DFT results

Within SevenNet-l3i5 (machine-learned potential), beta-Si3N4 (P63/m) (initialized in the P63 phase) is found to have an energy relative to the P63/m phase of 0.00 meV atom⁻¹.